* (102)-oriented chalcopyrite copper aluminum telluride surface, CuAlTe$_{2}$-terminated, with CuAlTe$_{2}$ beneath: r²SCAN+rVV10 lowest empty surface level below the bottom of the conduction band 0.81 eV, tensile surface stress τ averaged over in-plane directions 0.5 N/m
* (211)-oriented YWB$_{4}$ surface in Pbam, YWB$_{4}$-terminated, with YWB$_{4}$ beneath, from the bulk band edges: HSE06 hybrid DFT ionisation energy 4.42 eV